DFT results

Calculations on Sb substituting for Se in a sheet of Ga2SeS (1 in 8) with r²SCAN+D4 (remark: doubtful: it includes the strain energy of another functional's geometry) yield a substitutional energy of 2.49 eV.